When cubic PtFe15 in Pm-3m, cubic (+0.5% uniaxial strain along [001]) is calculated with r2SCAN, the theoretical bandgap energy is 0.00 eV.

When triclinic Ag2HgGeSOTe2 in P1, triclinic (-0.5% biaxial strain in the (001) plane) is calculated with HSE06, the theoretical bandgap energy is 0.31 eV.

We ran LDA on tetragonal Co3Ni in I4/mmm, tetragonal and found that its theoretical bandgap energy is 0.00 eV.

We ran HISS+SOC on cubic PdPt3In4 in Im-3m, cubic (+1.5% uniaxial strain along [110]) and found that its theoretical bandgap energy is 0.00 eV.